Computed values

GaN (gallium nitride), rhenium incorporated on the gallium sublattice (ReGa), +3 charge state, S = 1/2, symmetry close to Cs by PBEsol on HSE06 geometries => total net spin on gallium atoms 0.12 electrons, total net spin on nitrogen atoms 0.30 electrons, total net spin on rhenium atoms 0.57 electrons
β-gallium oxide, antimony incorporated on the gallium sublattice (SbGa), q = +1, S = 1/2, 6-fold coordinated Ga site with a mean O–Ga distance of 2.00 Å, approximate Cs symmetry by r2SCAN on HSE06 geometries (remark: this charge is never the stable one) => total net spin on gallium atoms 0.09 electrons, total net spin on oxygen atoms 0.66 electrons, total net spin on antimony atoms 0.26 electrons